ZrTi2Ga4 [I4/mmm]
functional: r2SCAN
bulk resistivity at room temperature: 35.0 uOhm cm